DFT results

gaseous H2S2, name: disulfane by PBE0-D3(BJ)//ωB97X-D3(BJ) (remark: not checked against measurements) → anion vertical detachment energy 2.33 eV
amorphous mixed oxide of indium, gallium and zinc in the atomic proportions 1:4:1, Zn atom (neighbours O at 1.89, 1.92 and 2.11 Å; nearest metal Ga at 3.00 Å; 2.21 Å from the defect) at an O vacancy holding one H (charge 0; as H on metal; the missing O was bonded to 2 Ga and 1 Zn; nearest metals Ga at 1.7 Å, Ga at 2.0 Å, Zn at 2.2 Å, Ga at 3.3 Å and Ga at 3.3 Å) by LAK on r2SCAN geometries (remark: not checked against measurements; a learned potential made the glass; it may ionize in a larger cell; the isotropic part lacks core polarization; this form is never the stable one in HSE06) → isotropic ⁶⁷Zn hyperfine coupling 68.1 MHz, principal ⁶⁷Zn hyperfine value (smallest in size) 62.0 MHz, principal ⁶⁷Zn hyperfine value (middle in size) 66.9 MHz, principal ⁶⁷Zn hyperfine value (largest in size) 75.4 MHz